Formula; Symmetry; System; Theory; Remark; Formation energy with Fermi level in mid gap [eV]
ferroelectric LiNbO3; R3c; Zn on Li's site, in the growth that favours it most; r2SCAN with HSE06 band edges; further charges may be stable; -1.13
La3BeAlS7; P63; Al vacancy, in the growth that favours it most; r2SCAN with HSE06 band edges; further charges may be stable; -1.09
alpha-SrCN2; Pnma; N vacancy, site 4c at 0.42 0.25 0.32, in the growth that favours it most; r2SCAN with HSE06 band edges; -; 0.28
Ba1 Cu1 Sc1 Se1 Te2; Cmcm; interstitial H atom, optimal growth conditions for forming the defect; r2SCAN+rVV10 with HSE06 band edges; further charges may be stable; 1.94